First-principles data

| crystal | symmetry | theory | result |
|---|---|---|---|
| Ga3Au4P3 | P3m1 | HSE06 | heat of formation 0.14 eV/atom |
| ScPt5Sb | P4/mmm | r2SCAN | atomic volume 17.3 A^3/atom |